Simulation summary

r2SCAN on HSE06 geometries run on B4 ZnO, (v_{Zn}–S_{O}) defect complex, charge -1, spin 1/2, about Cs symmetry, nucleus: Zn with 3 O at 1.95 to 1.96 Å and 1 S at 2.30 Å, 2.3 Å from the atom with the most spin, mean of 2 alike (remark: this charge is never the stable one) finished: quadrupole coupling constant of ⁶⁷Zn = 11.5 MHz, Voronoi spin population of the atom = 0.021 electrons
LC-ωPBE-D3(BJ)/SMD//B3LYP-D4 run on the aqueous cleavage of the B-O bond of BF2-OSi(OH)3 (a cluster model of borosilicate glass) by water (helped by NH3), 3 further explicit waters, etchant at 1 mol/L, associative path (remark: this method missed its lab check; the change with temperature is unreliable; rough, as its top isn't a saddle) finished: base-10 logarithm of the per-bond Eyring rate in s⁻¹ at 80 °C and an etchant concentration of 1 mol L⁻¹ = 0.1
rev-vdW-DF2 run on α-cristobalite SiO2(101) with a single-silanol density of 4.9 nm⁻², band of the Si-O stretch of OH bonded to Si (mixed with the motion of the slab's own bonds; one mode per cell) at the reacting site after the step O-HfBr3* + H2S → O-HfBr2(SH)* + HBr (earlier: HfBr4 binds at O-H and loses Br as HBr), 1.6 nm² supercell (remark: such values missed their lab check in r2SCAN+rVV10; the product may have lower forms) finished: harmonic frequency = 920 cm⁻¹
PBE0-D3(BJ)/SMD//B3LYP-D4 run on Zr(OH)3-NHZr(OH)3 + HCl reaction in water (Zr–N cleavage, cluster model of an oxidized Zr nitride surface), 3 extra explicit H2O, [preassociated etchant] = 1 M, via initial coordination of the entering group to the metal (remark: this method missed its lab check; the change with temperature is unreliable; the metal has fewer neighbors than in many solids, so may react far more easily than its film; the metal may hold too few waters; ωB97M-V's barriers on metals are below measured ones; forms with a further bridge, which can be much lower, were left out) finished: log10(k_Eyring/s⁻¹) per bond at 80 °C with 1 mol/L pre-associated etchant = 6.7
r2SCAN run on cubic AlOs (No. 221), Zr diffusing by the vacancy mechanism, initial configuration Zr on Os site plus V(Os), ground-state pair has Zr shifted to the Al site (remark: not checked against measurements; an upper bound; activation energies built on it missed their lab check) finished: Em (3D) = 3.29 eV, peak energy of the highest impurity–vacancy exchange step, measured from the most strongly bound impurity–vacancy pair = 1.74 eV
rev-vdW-DF2//r2SCAN+rVV10 run on initially bare Rh(100), after adsorbing 13.9 I per nm², reaction I(g) → I(surface), 1.15 nm² cell (remark: r2SCAN+rVV10 missed its lab check; a rebuilt layer, which a real surface needn't reach; r2SCAN+rVV10's magnetism here may be an artefact) finished: mean ΔE_rxn from zero up to this coverage = -2.38 eV
PBEsol run on amorphous InGaZnO4 with a surface OH density of 6.9 nm⁻², band of the Ga-O stretch of O bonded to Ga and Mo (mixed with the Mo-O stretch of O bonded to Ga and Mo; the higher in wavenumber of 2 such; one mode per cell) at the reacting site after the step O-H* + O-MoO2Cl* → (O)2MoO2* + HCl (earlier: MoO2Cl2 binds at O-H and loses Cl as HCl), 1.2 nm² supercell (remark: not checked against measurements; one small patch, and a learned potential made the glass; the product may have lower forms) finished: surface-normal component of the infrared intensity per cell = 4.4 km/mol
LC-ωPBE-D3(BJ)/SMD//B3LYP-D4 run on F⁻-assisted aqueous-phase H2O2 oxidation of Si-H in Si(OH)3-H, +3 explicit H2O, [preassociated etchant] = 1 M, stepwise oxidation (remark: this method missed its lab check) finished: free energy of activation ΔG_act (25 °C, max. rise from reactants or any prior minimum) = 122.6 kJ/mol, log10(k_Eyring/s⁻¹) per bond at 25 °C with 1 mol/L pre-associated etchant = -8.7
r2SCAN+rVV10 run on clean hexagonal La2O3(0001), C atom (bonded to 3 H and N; one of 6 alike) of intact adsorbed HfCp(NMe2)3, coverage 0.83 × 10¹⁴ cm⁻² finished: length of the shortest carbon–hydrogen bond = 1.09 angstrom, longest C-H bond distance = 1.11 angstrom, internuclear distance of the carbon-nitrogen bond = 1.45 angstrom, height relative to the topmost heavy atom of the surface before adsorption = 2.6 angstrom
r2SCAN+rVV10 run on a-Si3N4 with NH2 and NH surface densities of 4.3 and 4.3 nm⁻², band of the bend of NH bonded to two Si (the lower in wavenumber of 2 such; one mode per cell) at the reacting site before the step N-H* + Hf(NMe2)4 → N-Hf(NMe2)3* + HNMe2, 1.2 nm² supercell (remark: not checked against measurements; one small patch, and a learned potential made the glass) finished: surface-normal component of the infrared intensity per cell = 2.3 km/mol
ωB97M-V/SMD//B3LYP-D4 with no outer waters run on [Ru(NO3)(OH)3(H2O)2] in water, octahedral, triplet, ligand bound by 1 O; ligand, in any protonation state: nitrate finished: Wiberg bond order of the Ru–O bond to the ligand = 0.30, smallest Wiberg bond order among the Ru–OH bonds = 0.74, highest WBI among the Ru–OH bonds = 0.81, WBI_min(Ru–OH2) = 0.25, largest Ru–water Wiberg bond order = 0.27
PBEsol ΔSCF on HSE06 geometries run on amorphous Al2O3 film on amorphous SiO2, O atom (bonded to 3 Si at 1.70 to 1.81 Å; 3.6 Å from the defect's centre; 3.6 Å into the amorphous SiO2 from the interface) at an O vacancy (charge +2; 2.9 Å into the amorphous SiO2 from the interface) in a stack (remark: atoms' shifts narrowly missed their lab check; one small model of the interface; includes this model's interface dipole) finished: ΔBE(O 1s) vs. the interior mean of defect-free amorphous Al2O3 = 3.79 eV, O 1s initial-state shift with respect to the average binding energy in the interior of the amorphous Al2O3 without the defect = 3.46 eV, final-state term in ΔEB(O 1s), taking the interior mean of the defect-free amorphous Al2O3 as zero = 0.33 eV